Relaxed structures from a DFT study of these cases:
- a Si dangling bond (backed by one Ge, one O and one Si) with added O near the interface of HfO2/SiO2 on Si0.5Ge0.5(001) strained to Si
- a Si dangling bond (backed by one Ge, one O and one Si) near the interface of HfO2/SiO2 on Si0.5Ge0.5(001) strained to Si

They can include metastable forms and reference structures, such as a clean host or a free molecule. Learned potentials proposed many of the starting structures, and made any amorphous part.

A periodic cell (Ge40H3Hf33O131Si82, net moment 1 μB), relaxed in r2SCAN:
289
Lattice="10.8885 0 0 0 10.8885 0 1.0953 -0.3708 38.3968" pbc="T T T"
O 2.84 2.74 0.013
O 8.302 8.119 0.059
Si 9.455 9.263 0.137
Si 4.028 3.852 0.161
Si 1.963 7.042 0.237
Si 4.028 9.428 0.227
Si 1.587 1.73 0.268
Si 7.205 6.958 0.342
Si 7.478 1.798 0.424
Si 9.111 3.608 0.436
Si 0.195 8.097 1.436
Si 2.823 0.082 1.495
Si 5.639 2.74 1.542
Ge 5.593 8.215 1.53
Si 8.469 0.035 1.57
Si 3.018 5.478 1.577
Ge 0.064 2.786 1.676
Si 8.299 5.401 1.68
Si 4.244 1.371 2.907
Si 9.752 6.781 2.933
Ge 1.53 9.506 2.883
Ge 7.006 9.592 2.94
Ge 1.542 4.187 2.977
Ge 4.307 6.832 3.028
Ge 9.741 1.31 3.109
Ge 6.919 4.081 3.064
Si 5.573 0.015 4.342
Si 2.905 2.733 4.305
Si 8.374 8.16 4.294
Si 8.347 2.727 4.422
Si 0.158 5.482 4.406
Si 2.911 8.214 4.358
Ge 5.623 5.475 4.498
Ge 0.246 10.829 4.454
Ge 6.966 1.347 5.758
Ge 1.605 1.4 5.805
Ge 4.178 4.08 5.798
Si 9.712 4.092 5.79
Ge 1.558 6.835 5.757
Ge 7.056 6.867 5.824
Si 4.262 9.544 5.773
Ge 9.663 9.492 5.789
Si 2.944 0.01 7.197
Si 8.34 0.014 7.174
Ge 5.606 2.727 7.188
Si 11.049 2.726 7.187
Si 8.386 5.444 7.202
Si 2.887 5.491 7.196
Si 5.604 8.19 7.191
Ge 11.063 8.155 7.217
Ge 4.26 1.373 8.636
Si 9.685 1.359 8.56
Ge 1.545 4.103 8.576
Ge 6.988 4.106 8.6
Si 4.259 6.81 8.576
Ge 7.007 9.536 8.585
Ge 1.559 9.553 8.604
Ge 9.689 6.801 8.651
Si 10.992 -0.015 9.961
Si 8.333 2.689 9.971
Si 2.939 2.804 10.008
Si 5.58 5.448 9.987
Si 2.934 8.165 9.98
Si 8.349 8.201 10.044
Ge 5.666 0.017 10.054
Ge 11.076 5.434 10.07
Ge 1.542 1.358 11.237
Ge 9.616 4.057 11.403
Ge 1.587 6.849 11.435
Ge 6.947 6.808 11.374
Ge 4.289 9.501 11.416
Si 9.681 9.552 11.446
Ge 7.031 1.387 11.505
Si 4.295 4.117 11.455
Si 2.903 0.07 12.671
Ge 11.05 2.64 12.726
Si 2.964 5.498 12.841
Si 8.283 5.466 12.81
Si 11.039 8.186 12.805
Si 8.34 -0.042 12.932
Si 5.623 2.747 12.889
Ge 5.656 8.153 12.931
Ge 1.53 4.081 14.031
Si 9.674 6.807 14.121
Ge 1.6 9.581 14.06
Si 4.236 1.31 14.152
Ge 9.748 1.299 14.278
Ge 6.978 4.12 14.318
Ge 4.187 6.863 14.401
Ge 7.033 9.513 14.472
Si 2.625 2.513 15.387
Si 10.962 5.334 15.428
Si 0.541 0.175 15.542
Si 8.751 3.032 15.519
Si 5.042 10.426 15.512
Si 3.243 8.764 15.562
Si 5.846 5.763 15.661
Si 8.283 7.809 15.773
O 1.567 1.387 15.923
O 9.857 4.17 15.948
O 7.057 6.777 16.066
O 0.917 6.24 16.363
O 3.109 3.288 16.725
O 8.193 2.256 16.839
H 5.303 0.026 16.897
O 11.211 10.257 16.948
O 5.149 5.4 17.078
O 2.547 8.743 17.056
O 8.97 8.043 17.245
Si 1.299 9.355 17.911
Si 2.619 3.365 18.272
O 6.515 3.563 18.283
Si 7.897 2.724 18.361
O 1.094 3.936 18.397
O 9.995 5.875 18.398
Si 5.335 4.647 18.485
Si 9.831 7.473 18.518
O 11.246 8.244 18.603
O 2.716 1.875 18.878
O 9.28 3.428 18.86
O 3.848 4.191 18.969
Si 10.549 4.472 18.989
O 1.961 10.252 19.086
O 7.483 1.476 19.275
O 5.944 5.594 19.648
Si 2.097 0.773 19.868
O 9.02 7.765 19.941
O 0.607 1.324 20.239
O 6.705 10.07 20.312
Si 7.57 0.545 20.579
O 10.799 4.704 20.564
O 9.169 0.27 20.768
Si 6.416 5.192 21.147
O 2.973 0.607 21.212
Si 10.424 1.051 21.39
O 7.864 4.536 21.399
Si 9.225 7.999 21.534
Hf 6.033 8.802 21.64
O 5.319 4.154 21.781
O 6.413 6.664 21.854
O 10.395 8.957 21.914
O 7.111 1.216 21.969
O 3.292 5.764 21.997
O 10.054 2.424 22.248
Hf 9.755 4.476 22.151
O 4.18 8.24 22.222
O 9.349 6.586 22.39
O 7.889 8.576 22.38
O 2.876 3.155 22.51
Si 3.922 4.371 22.53
O 1.581 7.7 22.481
O 11.078 0.288 22.666
Si 3.045 7.19 22.701
O 5.43 10.282 22.903
Hf 3.175 1.044 23.124
Hf 0.721 9.239 23.448
O 11.323 4.827 23.479
O 2.614 9.963 23.618
Hf 7.62 6.647 23.66
Hf 6.61 0.859 23.858
O 4.934 1.966 23.912
O 1.616 1.822 24.071
O 3.872 4.608 24.187
O 6.503 5.018 24.15
Hf 10.462 1.547 24.287
O 8.435 1.99 24.338
O 8.891 4.877 24.282
O 3.377 7.213 24.378
O 5.914 7.624 24.373
Hf 4.471 9.199 24.448
Hf 1.875 3.836 24.503
O 11.495 7.834 24.988
Hf 10.463 6.039 25.065
O 8.766 7.463 25.117
O 10.661 10.606 25.061
O 6.25 10.157 25.218
Hf 7.536 3.616 25.339
Hf 5.073 5.934 25.312
O 3.745 0.347 25.386
O 11.025 3.084 25.588
O 1.411 5.487 25.802
O 6.609 1.678 25.876
Hf 4.573 2.209 26.047
O 2.746 3.017 26.23
O 5.62 4.02 26.262
Hf 2.188 7.325 26.335
O 3.746 8.782 26.355
O 6.732 6.279 26.654
O 3.792 6.033 26.838
O 9.818 5.999 26.939
O 8.632 9.775 26.851
Hf 6.848 -0.238 27.081
Hf 8.328 7.592 27.11
Hf 10.552 10.425 27.112
O 1.483 0.781 27.175
O 8.026 3.762 27.235
O 1.31 9.125 27.195
Hf 3.05 10.482 27.226
O 9.952 1.457 27.359
Hf 0.967 2.721 27.48
O 4.719 0.897 27.681
O 6.523 8.822 27.883
Hf 6.538 4.92 28.217
O 10.002 7.949 28.349
O 1.973 6.909 28.399
O 7.294 1.136 28.519
O 10.418 3.917 28.531
O 2.267 3.797 28.646
Hf 8.904 2.499 28.701
O 4.931 3.672 28.781
Hf 3.406 5.477 28.816
O 8.051 6.174 28.878
Hf 9.983 5.858 29.076
O 5.252 6.392 29.175
O 2.798 9.724 29.191
O 10.648 10.338 29.2
Hf 0.862 8.516 29.302
Hf 5.625 1.884 29.527
O 0.953 1.87 29.675
O 7.324 3.47 29.73
Hf 5.794 8.331 29.71
O 5.437 10.486 29.986
O 3.757 1.509 30.224
O 11.095 6.941 30.443
Hf 2.386 2.973 30.522
O 9.304 1.883 30.599
O 2.935 5.118 30.706
O 7.409 8.204 30.692
Hf 3.633 10.364 30.842
Hf 10.926 0.493 30.907
O 9.56 4.668 31.064
O 4.43 8.47 31.213
O 0.946 9.364 31.213
O 5.876 2.507 31.566
Hf 7.954 3.244 31.716
O 1.973 0.859 31.927
O 1.082 3.692 31.973
Si 10.602 4.504 32.278
Si 7.735 8.405 32.261
O 3.526 3.383 32.397
O 7.101 4.928 32.401
O 9.195 7.845 32.532
Hf 11.187 7.87 32.462
O 9.906 0.093 32.601
O 2.416 7.216 32.585
O 7.484 9.953 32.632
Si 4.856 2.604 32.839
Hf 2.536 5.187 32.777
O 11.257 5.814 32.947
O 7.83 1.707 32.955
O 3.241 9.84 33.023
O 6.525 7.592 33.079
Si 8.432 0.246 33.24
O 4.286 1.122 33.218
Si 2.774 0.476 33.313
O 4.748 5.944 33.263
Hf 4.081 7.953 33.276
O 9.787 3.579 33.377
Si 6.398 5.939 33.412
O 5.458 3.324 34.176
O 11.218 8.718 34.261
O 1.946 0.775 34.631
O 2.461 5.194 34.742
O 7.205 5.839 34.829
O 8.284 0.063 34.866
Si 10.002 3.43 35.037
O 3.443 7.612 35.14
O 11.525 2.876 35.391
O 8.804 2.51 35.578
O 9.666 4.912 35.574
O 9.28 7.464 35.575
O 3.503 2.539 35.658
Si 5.13 2.797 35.699
Si 10.78 8.134 35.689
O 6.211 1.566 35.834
Si 1.974 1.951 35.756
Si 8.513 6.051 35.781
Si 2.466 6.448 35.758
Si 7.824 1.24 35.869
O 11.848 6.977 36.058
O 10.833 9.21 36.942
O 5.461 3.789 36.957
O 1.882 1.247 37.216
O 2.889 5.874 37.225
O 7.906 5.952 37.287
O 8.152 0.776 37.374
H 5.729 9.608 37.382
H 10.685 3.658 37.502
O 4.002 7.939 38.211

A periodic cell (Ge40H3Hf33O131Si82, charge +1), relaxed in r2SCAN:
289
Lattice="10.8885 0 0 0 10.8885 0 1.0953 -0.3708 38.3968" pbc="T T T"
O 2.841 2.74 0.034
O 8.304 8.12 0.079
Si 9.457 9.264 0.126
Si 4.029 3.853 0.151
Si 1.963 7.039 0.224
Si 4.03 9.43 0.215
Si 1.585 1.73 0.259
Si 7.207 6.955 0.333
Si 7.479 1.797 0.412
Si 9.115 3.611 0.427
Si 0.197 8.096 1.431
Si 2.825 0.082 1.49
Si 5.641 2.74 1.538
Ge 5.595 8.217 1.523
Si 8.47 0.035 1.565
Si 3.016 5.477 1.574
Ge 0.063 2.787 1.674
Si 8.301 5.399 1.678
Si 4.245 1.372 2.898
Si 9.754 6.782 2.924
Ge 1.529 9.506 2.873
Ge 7.006 9.593 2.931
Ge 1.542 4.187 2.97
Ge 4.305 6.835 3.015
Ge 9.739 1.312 3.102
Ge 6.917 4.081 3.057
Si 5.572 0.015 4.337
Si 2.905 2.732 4.302
Si 8.372 8.159 4.29
Si 8.346 2.729 4.425
Si 0.155 5.48 4.403
Si 2.91 8.215 4.358
Ge 5.62 5.478 4.494
Ge 0.246 10.829 4.45
Ge 1.558 6.832 5.749
Ge 6.965 1.343 5.751
Ge 1.602 1.398 5.8
Ge 4.178 4.081 5.789
Si 9.713 4.093 5.787
Ge 7.054 6.865 5.817
Si 4.263 9.545 5.766
Ge 9.663 9.491 5.779
Si 2.942 0.007 7.196
Si 8.339 0.011 7.177
Ge 5.606 2.728 7.188
Si 11.047 2.725 7.187
Si 8.382 5.442 7.202
Si 2.887 5.489 7.2
Si 5.603 8.189 7.19
Ge 11.063 8.155 7.216
Ge 4.259 1.371 8.628
Si 9.684 1.357 8.557
Ge 1.544 4.1 8.573
Ge 6.986 4.103 8.597
Si 4.261 6.81 8.573
Ge 9.687 6.802 8.643
Ge 7.003 9.532 8.581
Ge 1.559 9.55 8.599
Si 10.99 -0.018 9.962
Si 8.328 2.684 9.974
Si 2.939 2.802 10.015
Si 5.581 5.446 9.992
Si 2.932 8.162 9.981
Ge 5.664 0.016 10.059
Ge 11.075 5.435 10.074
Si 8.348 8.198 10.051
Ge 1.545 1.349 11.233
Ge 9.614 4.056 11.396
Ge 1.586 6.849 11.435
Ge 6.946 6.807 11.376
Ge 4.289 9.496 11.412
Si 9.68 9.551 11.445
Ge 7.028 1.383 11.508
Si 4.297 4.114 11.458
Si 2.9 0.066 12.686
Ge 11.049 2.633 12.732
Si 2.963 5.499 12.846
Si 8.281 5.46 12.83
Si 11.039 8.184 12.81
Si 8.338 -0.047 12.936
Si 5.624 2.746 12.899
Ge 5.655 8.15 12.943
Ge 1.533 4.072 14.019
Si 9.675 6.807 14.123
Ge 1.597 9.574 14.066
Si 4.236 1.309 14.157
Ge 9.748 1.293 14.277
Ge 6.976 4.113 14.333
Ge 4.182 6.863 14.405
Ge 7.032 9.509 14.473
Si 2.619 2.515 15.403
Si 10.969 5.326 15.433
Si 8.754 3.022 15.536
Si 5.045 10.429 15.523
Si 0.538 0.169 15.557
Si 3.237 8.762 15.577
Si 5.84 5.761 15.679
Si 8.289 7.802 15.791
O 1.561 1.385 15.917
O 9.865 4.165 15.935
O 7.061 6.771 16.058
O 0.961 6.238 16.323
O 3.1 3.296 16.728
O 8.208 2.238 16.848
H 5.321 0.026 16.904
O 11.21 10.249 16.952
O 5.133 5.417 17.087
O 2.545 8.743 17.064
O 8.974 8.042 17.25
Si 1.299 9.354 17.931
O 6.518 3.574 18.234
Si 2.616 3.365 18.286
Si 7.893 2.727 18.369
O 1.092 3.941 18.396
O 10.007 5.873 18.371
Si 5.337 4.647 18.491
Si 9.83 7.467 18.534
O 11.248 8.236 18.603
O 2.711 1.869 18.87
O 9.277 3.436 18.852
O 3.852 4.185 18.971
Si 10.548 4.475 18.999
O 1.96 10.256 19.092
O 7.457 1.494 19.286
O 5.957 5.585 19.647
Si 2.099 0.777 19.881
O 9.017 7.752 19.943
O 0.609 1.33 20.242
O 6.702 10.072 20.31
Si 7.565 0.547 20.585
O 10.793 4.719 20.566
O 9.168 0.283 20.744
O 2.98 0.611 21.215
Si 6.421 5.195 21.156
Si 10.419 1.056 21.39
O 7.868 4.534 21.395
Si 9.225 8.002 21.54
Hf 6.031 8.811 21.651
O 5.321 4.157 21.78
O 6.42 6.67 21.85
O 10.403 8.959 21.894
O 7.116 1.213 21.977
O 3.294 5.765 21.994
O 10.052 2.43 22.244
Hf 9.754 4.479 22.164
O 4.179 8.241 22.21
O 9.349 6.59 22.394
O 7.894 8.585 22.382
O 2.881 3.155 22.51
Si 3.923 4.374 22.532
O 1.581 7.701 22.476
O 11.062 0.288 22.665
Si 3.046 7.193 22.698
O 5.422 10.291 22.907
Hf 3.181 1.046 23.134
Hf 0.72 9.239 23.444
O 11.326 4.831 23.478
O 2.61 9.964 23.615
Hf 7.62 6.655 23.667
Hf 6.61 0.861 23.869
O 4.938 1.974 23.918
O 1.613 1.822 24.066
O 6.505 5.025 24.148
O 3.872 4.613 24.188
Hf 10.461 1.547 24.29
O 8.435 1.994 24.339
O 8.893 4.879 24.278
O 3.378 7.218 24.374
O 5.913 7.632 24.368
Hf 1.875 3.837 24.504
Hf 4.466 9.204 24.453
O 11.495 7.835 24.984
Hf 10.464 6.04 25.068
O 8.769 7.466 25.119
O 10.662 10.606 25.06
O 6.248 10.159 25.221
Hf 7.535 3.619 25.34
Hf 5.073 5.938 25.311
O 3.743 0.35 25.381
O 11.025 3.087 25.586
O 1.412 5.488 25.802
O 6.611 1.68 25.881
Hf 4.575 2.213 26.054
O 2.745 3.018 26.228
O 5.62 4.024 26.258
Hf 2.187 7.327 26.334
O 3.745 8.784 26.356
O 6.732 6.281 26.651
O 3.793 6.036 26.836
O 9.817 5.999 26.941
O 8.631 9.776 26.852
Hf 6.847 -0.24 27.085
Hf 8.327 7.594 27.112
Hf 10.55 10.427 27.111
O 1.481 0.783 27.175
O 8.026 3.763 27.235
O 1.307 9.126 27.194
Hf 3.047 10.484 27.226
O 9.951 1.459 27.355
Hf 0.964 2.723 27.478
O 4.717 0.895 27.681
O 6.525 8.817 27.884
Hf 6.536 4.921 28.215
O 1.969 6.908 28.398
O 10.001 7.948 28.351
O 7.294 1.134 28.522
O 10.417 3.916 28.533
O 2.266 3.796 28.646
Hf 8.903 2.499 28.699
O 4.93 3.666 28.774
Hf 3.403 5.478 28.812
O 8.049 6.174 28.878
Hf 9.981 5.858 29.075
O 5.25 6.389 29.175
O 2.796 9.723 29.188
O 10.647 10.339 29.199
Hf 0.861 8.516 29.299
Hf 5.624 1.883 29.524
O 0.951 1.87 29.676
O 7.321 3.47 29.73
Hf 5.795 8.327 29.71
O 5.434 10.479 29.982
O 3.757 1.507 30.228
O 11.092 6.942 30.446
Hf 2.385 2.97 30.52
O 9.301 1.882 30.601
O 2.935 5.118 30.706
O 7.41 8.203 30.694
Hf 3.631 10.361 30.837
Hf 10.924 0.493 30.905
O 9.558 4.666 31.067
O 4.429 8.466 31.214
O 0.949 9.364 31.212
O 5.877 2.503 31.567
Hf 7.953 3.241 31.712
O 1.973 0.859 31.929
O 1.083 3.693 31.973
Si 10.602 4.504 32.277
Si 7.734 8.407 32.261
O 3.526 3.383 32.397
O 7.102 4.926 32.404
O 9.194 7.848 32.541
Hf 11.185 7.868 32.453
O 9.906 0.091 32.602
O 2.415 7.216 32.587
O 7.481 9.955 32.633
Si 4.855 2.603 32.836
Hf 2.535 5.187 32.769
O 11.255 5.814 32.949
O 7.832 1.711 32.965
O 3.244 9.84 33.026
O 6.524 7.592 33.081
Si 8.432 0.247 33.237
O 4.285 1.126 33.23
Si 2.775 0.476 33.311
O 4.747 5.943 33.265
Hf 4.082 7.954 33.269
O 9.792 3.577 33.381
Si 6.396 5.939 33.408
O 5.458 3.326 34.175
O 11.225 8.713 34.26
O 1.948 0.774 34.633
O 2.456 5.19 34.742
O 7.205 5.839 34.83
O 8.286 0.06 34.866
Si 10.004 3.429 35.033
O 3.445 7.612 35.144
O 11.525 2.877 35.402
O 8.81 2.51 35.591
O 9.668 4.91 35.581
O 9.283 7.463 35.586
O 3.504 2.539 35.673
Si 5.13 2.796 35.691
Si 2.467 6.447 35.748
Si 10.785 8.13 35.683
O 6.213 1.569 35.842
Si 1.974 1.952 35.75
Si 8.514 6.049 35.773
Si 7.826 1.241 35.861
O 11.853 6.98 36.075
O 10.831 9.211 36.94
O 5.46 3.789 36.956
O 1.88 1.248 37.217
O 2.893 5.868 37.221
O 7.909 5.95 37.286
O 8.148 0.772 37.373
H 5.73 9.61 37.372
H 10.7 3.675 37.504
O 4.004 7.938 38.219

A periodic cell (Ge40H3Hf33O131Si82, charge +2, net moment 1 μB), relaxed in r2SCAN:
289
Lattice="10.8885 0 0 0 10.8885 0 1.0953 -0.3708 38.3968" pbc="T T T"
O 2.841 2.744 0.059
Si 4.029 3.857 0.138
O 8.308 8.122 0.105
Si 9.459 9.266 0.113
Si 1.584 1.733 0.249
Si 1.967 7.037 0.206
Si 4.035 9.435 0.201
Si 7.21 6.953 0.322
Si 7.481 1.8 0.397
Si 9.121 3.616 0.413
Si 0.202 8.098 1.433
Si 2.829 0.084 1.492
Si 5.644 2.743 1.538
Ge 5.599 8.223 1.522
Si 8.467 0.038 1.566
Si 3.013 5.477 1.578
Ge 0.061 2.792 1.676
Si 8.307 5.397 1.679
Si 4.248 1.375 2.894
Si 9.757 6.784 2.918
Ge 1.532 9.508 2.867
Ge 7.008 9.596 2.929
Ge 1.543 4.187 2.967
Ge 4.303 6.842 3.003
Ge 9.737 1.316 3.095
Ge 6.919 4.084 3.051
Si 5.575 0.019 4.34
Si 2.906 2.732 4.306
Si 8.375 8.159 4.292
Si 8.347 2.733 4.435
Si 0.155 5.479 4.403
Si 2.911 8.22 4.37
Ge 5.618 5.481 4.497
Ge 0.246 10.831 4.455
Ge 1.558 6.828 5.747
Ge 6.967 1.343 5.754
Ge 1.603 1.4 5.801
Ge 4.179 4.083 5.788
Si 9.715 4.096 5.791
Ge 7.054 6.867 5.817
Ge 9.665 9.492 5.778
Si 4.267 9.55 5.771
Si 2.942 0.011 7.201
Si 8.342 0.01 7.185
Ge 5.607 2.729 7.194
Si 11.049 2.726 7.193
Si 8.382 5.443 7.205
Si 2.888 5.49 7.207
Si 5.606 8.191 7.195
Ge 11.065 8.154 7.222
Ge 4.258 1.374 8.634
Si 9.686 1.358 8.561
Ge 1.545 4.1 8.578
Ge 6.988 4.105 8.601
Si 4.265 6.81 8.578
Ge 9.687 6.801 8.647
Ge 7.007 9.53 8.589
Ge 1.561 9.551 8.602
Si 10.991 -0.019 9.966
Si 8.326 2.682 9.978
Si 2.94 2.805 10.021
Si 5.585 5.446 9.998
Si 2.935 8.165 9.984
Ge 5.665 0.017 10.062
Ge 11.075 5.434 10.077
Si 8.351 8.195 10.056
Ge 1.548 1.348 11.237
Ge 9.611 4.055 11.397
Ge 6.952 6.805 11.387
Ge 1.588 6.85 11.433
Ge 4.29 9.496 11.417
Si 9.682 9.547 11.449
Ge 7.026 1.382 11.513
Si 4.299 4.114 11.462
Si 2.901 0.066 12.693
Ge 11.033 2.622 12.732
Si 8.28 5.447 12.842
Si 2.97 5.513 12.844
Si 11.049 8.186 12.814
Si 8.336 -0.052 12.935
Si 5.624 2.747 12.906
Ge 5.654 8.148 12.947
Ge 1.546 4.058 13.992
Si 9.677 6.81 14.124
Ge 1.602 9.576 14.074
Si 4.236 1.31 14.164
Ge 9.744 1.28 14.28
Ge 6.97 4.108 14.347
Ge 4.183 6.867 14.413
Ge 7.032 9.506 14.473
Si 2.615 2.516 15.421
Si 10.961 5.296 15.435
Si 8.742 2.999 15.547
Si 5.049 10.433 15.54
Si 0.535 0.165 15.568
Si 3.24 8.766 15.591
Si 5.834 5.76 15.694
Si 8.29 7.799 15.807
O 1.549 1.391 15.916
O 9.866 4.142 15.926
O 7.064 6.765 16.055
O 1.019 6.187 16.275
O 3.091 3.307 16.733
H 5.336 0.032 16.917
O 8.21 2.217 16.857
O 11.21 10.246 16.959
O 5.117 5.433 17.096
O 2.538 8.738 17.068
O 8.979 8.044 17.255
Si 1.299 9.355 17.947
O 6.517 3.585 18.194
Si 2.612 3.366 18.299
O 10.023 5.873 18.339
Si 7.884 2.73 18.376
O 1.088 3.942 18.397
Si 5.336 4.649 18.497
Si 9.83 7.462 18.548
O 11.251 8.225 18.598
O 9.27 3.444 18.84
O 2.708 1.864 18.861
O 3.853 4.182 18.974
Si 10.543 4.478 19.004
O 1.962 10.257 19.097
O 7.429 1.513 19.3
O 5.965 5.579 19.647
Si 2.101 0.78 19.891
O 9.015 7.738 19.945
O 0.612 1.333 20.242
O 6.7 10.074 20.306
Si 7.561 0.549 20.588
O 10.781 4.736 20.563
O 9.168 0.295 20.718
O 2.988 0.613 21.216
Si 6.423 5.196 21.163
Si 10.413 1.06 21.386
O 7.869 4.532 21.391
Si 9.225 8.003 21.545
Hf 6.029 8.817 21.657
O 5.32 4.158 21.778
O 6.424 6.674 21.846
O 10.409 8.96 21.874
O 7.125 1.206 21.985
O 3.294 5.765 21.989
O 10.049 2.435 22.236
Hf 9.75 4.48 22.173
O 4.177 8.241 22.199
O 9.348 6.593 22.398
O 7.896 8.592 22.382
O 2.883 3.154 22.508
Si 3.923 4.375 22.532
O 1.58 7.701 22.471
O 11.047 0.286 22.662
Si 3.045 7.193 22.693
O 5.415 10.297 22.909
Hf 3.185 1.048 23.141
Hf 0.718 9.238 23.438
O 11.326 4.833 23.475
O 2.606 9.965 23.611
Hf 7.619 6.661 23.671
Hf 6.61 0.86 23.877
O 4.94 1.979 23.922
O 1.61 1.821 24.059
O 6.504 5.029 24.144
O 3.87 4.615 24.186
Hf 10.458 1.546 24.29
O 8.433 1.997 24.339
O 8.892 4.879 24.273
O 3.378 7.221 24.369
O 5.911 7.637 24.362
Hf 1.874 3.837 24.501
Hf 4.461 9.207 24.454
O 11.495 7.835 24.978
Hf 10.464 6.041 25.067
O 8.77 7.469 25.12
O 10.661 10.605 25.057
O 6.245 10.158 25.223
Hf 7.533 3.621 25.338
Hf 5.071 5.941 25.308
O 3.74 0.352 25.377
O 11.024 3.089 25.583
O 1.411 5.489 25.8
O 6.611 1.681 25.885
Hf 4.575 2.217 26.056
O 2.743 3.018 26.225
O 5.619 4.027 26.255
Hf 2.184 7.329 26.33
O 3.743 8.785 26.355
O 6.732 6.28 26.647
O 3.791 6.038 26.834
O 9.816 5.997 26.939
O 8.629 9.776 26.851
Hf 6.845 -0.243 27.087
Hf 8.326 7.596 27.112
Hf 10.547 10.428 27.107
O 1.478 0.785 27.174
O 8.024 3.762 27.234
O 1.304 9.126 27.19
Hf 3.044 10.486 27.223
O 9.948 1.461 27.351
Hf 0.961 2.724 27.473
O 4.714 0.895 27.68
O 6.527 8.812 27.883
Hf 6.533 4.921 28.212
O 9.999 7.947 28.349
O 1.963 6.906 28.394
O 7.292 1.131 28.523
O 10.414 3.914 28.534
O 2.265 3.794 28.644
Hf 8.9 2.498 28.695
O 4.928 3.662 28.769
Hf 3.399 5.478 28.807
O 8.047 6.172 28.877
Hf 9.979 5.858 29.069
O 5.247 6.386 29.173
O 2.793 9.719 29.183
O 10.644 10.338 29.197
Hf 0.859 8.517 29.294
Hf 5.621 1.881 29.519
O 0.949 1.868 29.678
O 7.317 3.467 29.728
Hf 5.796 8.323 29.707
O 5.428 10.471 29.976
O 3.757 1.503 30.231
O 11.088 6.944 30.447
Hf 2.385 2.967 30.515
O 9.296 1.88 30.601
O 2.933 5.12 30.704
O 7.41 8.201 30.695
Hf 3.627 10.356 30.83
Hf 10.921 0.493 30.901
O 9.554 4.663 31.069
O 4.427 8.461 31.214
O 0.952 9.365 31.208
O 5.879 2.495 31.567
Hf 7.951 3.238 31.705
O 1.972 0.858 31.932
O 1.083 3.693 31.971
Si 10.602 4.503 32.275
Si 7.732 8.409 32.26
O 3.526 3.384 32.395
O 7.102 4.922 32.407
Hf 11.182 7.866 32.439
O 9.191 7.852 32.549
O 9.906 0.088 32.602
O 2.412 7.216 32.588
O 7.476 9.957 32.634
Si 4.855 2.602 32.83
Hf 2.534 5.187 32.758
O 11.253 5.813 32.949
O 7.834 1.715 32.976
O 3.249 9.84 33.028
O 6.523 7.592 33.081
Si 8.432 0.246 33.233
O 4.284 1.132 33.246
Si 2.777 0.475 33.309
O 4.746 5.942 33.266
Hf 4.083 7.954 33.259
O 9.797 3.575 33.384
Si 6.395 5.939 33.403
O 5.457 3.328 34.172
O 11.234 8.708 34.257
O 1.95 0.772 34.636
O 2.45 5.186 34.739
O 7.204 5.84 34.83
O 8.288 0.057 34.867
Si 10.006 3.429 35.029
O 3.448 7.612 35.147
O 11.526 2.877 35.412
O 8.817 2.51 35.604
O 9.67 4.907 35.588
O 9.287 7.461 35.597
Si 1.975 1.953 35.742
O 3.506 2.539 35.69
Si 5.13 2.796 35.68
Si 2.469 6.447 35.735
Si 10.791 8.125 35.673
O 6.215 1.574 35.849
Si 8.517 6.047 35.762
Si 7.827 1.241 35.851
O 11.859 6.983 36.092
O 10.829 9.212 36.936
O 5.458 3.791 36.953
O 1.878 1.251 37.218
O 2.899 5.864 37.215
O 7.911 5.95 37.284
O 8.143 0.768 37.371
H 5.729 9.614 37.357
H 10.719 3.697 37.502
O 4.012 7.936 38.228
